DFT results

According to DFT (LDA), 3R-NbSe2 (R3m) has a N(E) within ~0.2 eV of EF of 0.853 states/eV per atom and a mean magnitude of the group velocity on the Fermi surface of 2.702 10⁵ m/s.

At the DFT (LDA) level, Co2NiSi6 (1 0 0) (#71) (7.6 Å slab) shows a N(E) within ~0.2 eV of EF of 0.554 states/eV per atom.

At the DFT (PBE) level, the (101) surface of BaRu2P2 (I4/mmm) (11.4 Å film) shows a N(E) within ~0.2 eV of EF of 0.545 states/eV per atom.

According to DFT (r2SCAN), Ca2GeSn (#38) has a N(E) within ~0.2 eV of EF of 0.421 states/eV per atom and a mean magnitude of the group velocity on the Fermi surface of 4.125 10⁵ m/s.